Calculated properties

When TiW3 (space group P4/mmm, no. 123) is calculated with PBEsol, the wavenumber of the lowest-lying optical phonon at the Brillouin zone centre (negative if imaginary) is 141.1 cm⁻¹.
We ran PET-MAD-S 1.6+D3(BJ) (machine-learned potential) on InAlGa2TeSe3 (space group Cm, no. 8) (+0.8% biaxial strain in the (100) plane) and found that its wavenumber of the lowest-lying optical phonon at the Brillouin zone centre (negative if imaginary) is 48.85 cm⁻¹.
We ran HSE06 on TiRhPtAu (space group Pmmm) and found that its wavenumber of the lowest-lying optical phonon at the Brillouin zone centre (negative if imaginary) is 51.16 cm⁻¹.
We ran PBEsol on W2B (space group I4/mcm, no. 140) (+4.5% uniaxial strain along [100]) and found that its wavenumber of the lowest-lying optical phonon at the Brillouin zone centre (negative if imaginary) is -76.75 cm⁻¹.
When SiH3Br (space group Cmc21, no. 36) (at 4 GPa) is calculated with LDA, the wavenumber of the lowest-lying optical phonon at the Brillouin zone centre (negative if imaginary) is 51.98 cm⁻¹.
We ran HSE06 on Ba4Au4BiSb3 (space group P-43m, no. 215) and found that its wavenumber of the lowest-lying optical phonon at the Brillouin zone centre (negative if imaginary) is -32.45 cm⁻¹.
When alpha-KrF2 (space group I4/mmm, no. 139) (at 8 GPa) is calculated with rVV10, the wavenumber of the lowest-lying optical phonon at the Brillouin zone centre (negative if imaginary) is 223.4 cm⁻¹.
When AlB2-type CaSi2 (at 5 GPa) is calculated with r²SCAN (remark: doubtful), the wavenumber of the lowest-lying optical phonon at the Brillouin zone centre (negative if imaginary) is 34.78 cm⁻¹.
When Ca4Mg (space group I4/m) is calculated with PET-OMAD-S (machine-learned potential), the wavenumber of the lowest-lying optical phonon at the Brillouin zone centre (negative if imaginary) is 97.39 cm⁻¹.
When SrLaAg2Ga2 (space group P-3m1) (-1.2% uniaxial strain along [11-20]) is calculated with HSE06 (remark: doubtful: it relaxed to a cell whose proportions differ from the given one's by over 8%), the wavenumber of the lowest-lying optical phonon at the Brillouin zone centre (negative if imaginary) is 71.99 cm⁻¹.
We ran HISS on beta-ZrSi (space group Cmcm, no. 63) (+3% biaxial strain in the (010) plane) and found that its wavenumber of the lowest-lying optical phonon at the Brillouin zone centre (negative if imaginary) is 141.1 cm⁻¹.
We ran rVV10 on NbMoS3Se (space group P3m1, no. 156) and found that its wavenumber of the lowest-lying optical phonon at the Brillouin zone centre (negative if imaginary) is 23.69 cm⁻¹.
When Sc2GeSe (space group R-3m, no. 166) (+2.25% shear strain between [0001] and [1-100]) is calculated with SevenNet-l3i5 (machine-learned potential), the wavenumber of the lowest-lying optical phonon at the Brillouin zone centre (negative if imaginary) is 105.0 cm⁻¹.
When CsTiO6Cl (space group P312, no. 149) (-2.4% biaxial strain in the (0001) plane) is calculated with r²SCAN, the wavenumber of the lowest-lying optical phonon at the Brillouin zone centre (negative if imaginary) is -34.75 cm⁻¹, the mean high-frequency relative permittivity is 3.575, the n∞ (orientational average) is 1.891 and the birefringence Δn (ne − no) is -0.372.
We ran HSE06 on Cu3In2Ge (space group P6/mmm, no. 191) (on the lattice of Ni3In2Ge) and found that its wavenumber of the lowest-lying optical phonon at the Brillouin zone centre (negative if imaginary) is 54.92 cm⁻¹.
When OF2 (space group I41/amd, no. 141) (at 1 GPa) is calculated with r²SCAN+D3(BJ), the wavenumber of the lowest-lying optical phonon at the Brillouin zone centre (negative if imaginary) is 18.27 cm⁻¹.